Simulation summary

GGA-PBE predicts that CoNiGeSi(001) (P21, #4) (13.6 Å film) has a near-Fermi-level density of states (DOS, window half-width ≈ 0.2 eV) of 0.475 states/eV per atom.